transition-state theory on rev-vdW-DF2//r²SCAN+rVV10 run on W(110) (clean surface), reaction [C4H9S]* + HfCp2Me2 → Me* + [C4H9S]Hf(C5H5)2Me (HfCp2Me2 = bis(cyclopentadienyl)dimethylhafnium) at a full inhibitor layer of butanethiol (bound by BuSH → C4H9S* + ½ H2; 6.1 per nm²), less one molecule per cell,, lateral cell area 1.48 nm², under 10 Pa of gas (remark: not checked against measurements; from a constrained structure, not a true saddle; the reference layer relaxed to a lower form; with estimated vibrations) finished: log10 of the rate constant of the reaction from the adsorbed state in s⁻¹ (250 °C) = -36.5
transition-state theory on optB88-vdW//r²SCAN+rVV10 run on (101)-oriented α-cristobalite SiO₂ with surface Si–H species at an areal density of 4.9 nm⁻², reaction Si-H* + Ru(PhEt)(Et-chd) → Si-Ru(Et-chd)(PhEt·H)* (Ru(PhEt)(Et-chd) = (1-ethyl-1,4-cyclohexadiene)(ethylbenzene)ruthenium), lateral cell area 1.63 nm², under 10 Pa of gas (remark: r2SCAN+rVV10 missed its lab check on sticking probabilities; a lower path may exist; with estimated vibrations) finished: log10 of the rate constant of the reaction from the adsorbed state in s⁻¹ (250 °C) = -1.6
transition-state theory on rev-vdW-DF2//r²SCAN+rVV10 run on amorphous HfO2 with 6.7 OH per nm², reaction O-H* + Hf(MeCp)2Me(OMe) → O-Hf(MeCp)2Me* + MeOH (Hf(MeCp)2Me(OMe) = methoxo(methyl)bis(methylcyclopentadienyl)hafnium) at a full inhibitor layer of ethanol (bound by EtOH + OH* → C2H5O* + H2O; 5.9 per nm²), less one molecule per cell,, 1.19 nm² cell, gas at 10 Pa (remark: not checked against measurements; a spectator ligand has slipped on or left its metal; one patch of a glass that a learned potential made; with estimated vibrations) finished: log10 of the rate constant of the reaction from the adsorbed state in s⁻¹ (250 °C) = -17.2
transition-state theory on rev-vdW-DF2//r²SCAN+rVV10 run on clean TiN(100), reaction [C5H7N2]* + Ru(tmm)(CO)3 → [C5H7N2]Ru(tmm)(CO)2* + CO (Ru(tmm)(CO)3 = tricarbonyl(trimethylenemethane)ruthenium) at a full inhibitor layer of 1,3-dimethylimidazol-2-ylidene (bound by IMe → C5H7N2* + ½ H2; 3.4 per nm²), less one molecule per cell,, lateral cell area 1.78 nm², under 10 Pa of gas (remark: not checked against measurements; from a constrained structure, not a true saddle; with estimated vibrations) finished: log10 of the rate constant of the reaction from the adsorbed state in s⁻¹ (250 °C) = -23.7
transition-state theory on rev-vdW-DF2//r²SCAN+rVV10 run on Ru(0001) (clean surface), reaction Ru(acac)3 → Ru(acac)2* + acac* (Ru(acac)3 = tris(acetylacetonato)ruthenium), lateral cell area 1.57 nm², under 10 Pa of gas (remark: this method missed its lab check on sticking probabilities; a higher saddle may lie on the way; crowded by its periodic images; the adsorbed molecule has a nearly broken bond) finished: log10 of the rate constant of the reaction from the adsorbed state in s⁻¹ (250 °C) = 3.8
transition-state theory on optB88-vdW//r²SCAN+rVV10 run on bare Cu(111), reaction HfCp2Me2 → C12H15Hf* + H* (by C-H scission; HfCp2Me2 = bis(cyclopentadienyl)dimethylhafnium), 0.88 nm² cell, gas at 10 Pa (remark: r2SCAN+rVV10 missed its lab check on sticking probabilities) finished: log10 of the rate constant of the reaction from the adsorbed state in s⁻¹ (250 °C) = 1.2, log10 of the reverse rate constant in s⁻¹ (250 °C) = 5.3, log10 of the reaction probability per collision (250 °C) = -8.5
transition-state theory on rev-vdW-DF2//r²SCAN+rVV10 run on a-Al₂O₃ (7.2 OH/nm²), reaction O-[C4H11Si]* + MoO2Cl2 → O-MoOCl2(O[C4H11Si])* at a full inhibitor layer of butylsilane (bound by SiH3(nBu) + H* → SiC4H11* + H2; 2.7 per nm²), lateral cell area 1.11 nm², under 10 Pa of gas (remark: not checked against measurements; from a constrained structure, not a true saddle; one patch of a glass that a learned potential made; the slab has a lower form; with estimated vibrations) finished: log10 of the rate constant of the reaction from the adsorbed state in s⁻¹ (400 °C) = 6.6
transition-state theory on r²SCAN+rVV10 run on Mo(110) (clean surface), reaction Ru(tmm)(CO)3 → Ru(tmm)(CO)2* + CO* (Ru(tmm)(CO)3 = tricarbonyl(trimethylenemethane)ruthenium) at a full inhibitor layer of trimethoxy(propyl)silane (bound by Si(nPr)(OMe)3 → SiC5H13O2* + CH2O* + ½ H2; 2.0 per nm²), lateral cell area 1.54 nm², under 10 Pa of gas (remark: not checked against measurements; from a constrained structure, not a true saddle; the inhibitors move aside, over an unknown barrier; the top may be a constrained point on the way into the layer; with estimated vibrations) finished: log10 of the rate constant of the reaction from the adsorbed state in s⁻¹ (250 °C) = 2.7